Computed values

Task: estimate the r2SCAN+U result for Rb2Ni(SeO4)2·6H2O [P21/c].
Answer: shear modulus 9.8 GPa, Young's modulus 26.2 GPa, Poisson ratio 0.34, density 2.91 g/cm³, hydrostatic bulk modulus 26.8 GPa and universal anisotropy index 0.87

Task: estimate the r2SCAN meta-GGA result for Sr2PdAl6 [P-3m1].
Answer: states at the Fermi level per eV per atom of its element (Sr 4d) 0.48, states at the Fermi level per eV per atom of its element (Pd 4d) 0.28 and states at the Fermi level per eV per atom of its element (Al 3p) 0.31

Q: What does r2SCAN meta-GGA give for HgBeS2 [Pna21]?
A: The electron density of states mass is 0.26 m_e, the effective density of conduction states at 300 K is 3.4e+18 per cm³, the distance to the next conduction band is 0.54 eV, the hole mass is 1.0 m_e, the hole density of states mass is 1.3 m_e and the effective density of valence states at 300 K is 3.9e+19 per cm³.

Task: estimate the r2SCAN meta-GGA result for Y3SbO7 [P-1].
Answer: energy of formation -3.24 eV/atom

Q: What does r2SCAN meta-GGA give for Au8In [I4/mmm]?
A: The absorption of a small sphere in water (400 to 700 nm) is 30 μm²/μm³ and the absorption of a small sphere in water (700 to 1350 nm) is 1.1 μm²/μm³.

Q: What does r2SCAN meta-GGA give for HfRhAs [Pnma]?
A: The elastic constant (C44) is 82.8 GPa, the elastic constant (C55) is 96.9 GPa and the elastic constant (C66) is 103 GPa.

Task: estimate the r2SCAN meta-GGA result for Li2CaLuF8 [I-4].
Answer: magnetisation 0.083 T and spin polarisation at Fermi level -100 %

Task: estimate the r2SCAN meta-GGA result for Mg4ZnIn5 [P-1].
Answer: unscreened plasma energy of free electrons 7.77 eV, least unscreened plasma energy over polarisations 7.27 eV, lowest plasmon 11.48 eV, plasmonic quality −ε1/ε2 at 633 nm 1.7, sunlight absorbed by an opaque piece 13 % and daylight through a 10 nm film 13 %

Q: What does r2SCAN+rVV10 give for Cs3Tl2NpCl9 [P-3m1]?
A: The electron mass (in the ab plane) is 18 m_e.

Task: estimate the r2SCAN meta-GGA result for Y2Pt3AgSi4 [P-4m2].
Answer: elastic constant (C11) 233 GPa, elastic constant (C12) 89.9 GPa, elastic constant (C13) 128 GPa, elastic constant (C33) 230 GPa, elastic constant (C44) 65.9 GPa and elastic constant (C66) 44.0 GPa

Task: estimate the GW (G0W0@r2SCAN) result for Li2O [Fm-3m].
Answer: calculated least direct gap 8.72 eV, quasiparticle weight at valence top 0.79 and quasiparticle weight at conduction bottom 0.86

Task: estimate the r2SCAN+U result for ZnFeSiO4·H2O [Cc].
Answer: distance to the next valence band of its spin 0.08 eV

Task: estimate the r2SCAN meta-GGA result for CaPdP [I4_1md].
Answer: states at the Fermi level 0.33 per eV per atom

Q: What does r2SCAN+U shifted to the HSE06 gap give for La2ZnCoO6 [R-3]?
A: The calculated onset above band gap is 0.02 eV, the onset of direct absorption at 10 per μm is 2.78 eV, the direct absorption at 589 nm is 0.00 per μm and the efficiency of an ideal solar cell 0.5 μm thick by direct absorption is 12.3 %.

Task: estimate the r2SCAN meta-GGA result for Ta2S3 [P6_322].
Answer: shear modulus 81.1 GPa, Young's modulus 197 GPa, Poisson ratio 0.22, density 8.37 g/cm³, hydrostatic bulk modulus 116 GPa and universal anisotropy index 0.02

Task: estimate the r2SCAN shifted to the HSE06 gap result for Ag2H2F5 [C2/m].
Answer: refractive index at 589 nm (at 39° from c) 0.05, refractive index at 589 nm (at 47° from a) 1.10 and refractive index at 589 nm (along b) 1.20

Q: What does r2SCAN+U give for InTaVO6 [C2/c]?
A: The electrons per atom (filled shells, V 3d) is 2.9, the band centre from the valence band top (filled shells, V 3d) is -3.55 eV, the electrons per atom (filled shells, O 2p) is 4.9 and the band centre from the valence band top (filled shells, O 2p) is -3.63 eV.

Task: estimate the r2SCAN meta-GGA result for BaAg2Ge2 [I4/mmm].
Answer: shear modulus 34.9 GPa, Young's modulus 88.5 GPa, Poisson ratio 0.27, density 7.20 g/cm³, hydrostatic bulk modulus 63.8 GPa and universal anisotropy index 0.28

Q: What does r2SCAN meta-GGA give for Pd3Au4In [Immm]?
A: The volume is 16.7 Å³/atom.

Q: What does r2SCAN meta-GGA give for Pd5ZnIn2 [Pbam]?
A: The plasma frequency is 4.01 eV, the rms Fermi velocity is 6.61 ×10⁵ m/s, the resistivity times mean free path is 21.6 ×10⁻¹⁶ Ω m², the lowest plasma frequency is 3.82 eV, the highest plasma frequency is 4.36 eV and the resistivity times mean free path along best axis is 19.6 ×10⁻¹⁶ Ω m².

Task: estimate the HSE06 hybrid DFT result for Mg2NiSn [P6_3/mmc].
Answer: calculated band gap 0.00 eV

Q: What does r2SCAN meta-GGA give for the Mössbauer hyperfine parameters of 99Ru in La2ZnRuO6 [P2_1/m]?
A: The mean isomer shift against Ru metal is -0.33 mm/s.

Task: estimate the r2SCAN meta-GGA result for Pu2TcH6 [Fm-3m].
Answer: magnetisation 1.31 T and spin polarisation at Fermi level 100 %

Q: What does r2SCAN meta-GGA give for Lu(SeO3)F [P2_1/c]?
A: The electrons per atom (filled shells, O 2p) is 4.9, the band centre from the valence band top (filled shells, O 2p) is -2.67 eV, the electrons per atom (filled shells, F 2p) is 5.6 and the band centre from the valence band top (filled shells, F 2p) is -3.54 eV.